First-principles data

the reactant complex of the gas-phase reaction Hf(CH3O)3Cp + Si(OH)2(OSiH3)2 → Hf(OSi(OH)(OSiH3)2)(CH3O)3 + CpH, singlet; second reactant: a molecular model of a geminal silanol; surface modeled: silica / ωB97M-V//ωB97X-D3(BJ) (remark: not checked against measurements) / enthalpy relative to the separated reactants at 298 K -68.3 kJ mol⁻¹
slab model of the orthorhombic Pca21 HfO2 (010) surface (free-standing, 2 cation layers), bulk P along [001], H2O surface density of 2 per 26 Å² on each of the two faces / r2SCAN+rVV10 (remark: not checked against measurements) / energy measured from the monoclinic (P21/c) bulk and a reservoir of free H2O at 0 K -32.2 meV per cation / E(parent bulk) − E(monoclinic P21/c bulk) 44.8 meV per cation
the gas-phase reaction TaH(OEt)4 → Ta(OEt)3 + EtOH / ωB97M-V//PBE0-D3(BJ) (remark: not checked against measurements) / reaction enthalpy at 298 K 242.7 kJ mol⁻¹ / ΔrG (298 K, 1 bar) 182 kJ mol⁻¹ / ΔrG (500 K, 1 bar) 139 kJ mol⁻¹ / ΔrG (700 K, 1 bar) 98 kJ mol⁻¹
the reaction CH3CH2CH2CH2* → CH3CH2CHCH2* + H* on Ru(10-11) / rev-vdW-DF2 (remark: this method missed its lab check) / activation energy from the adsorbed reactant 0.19 eV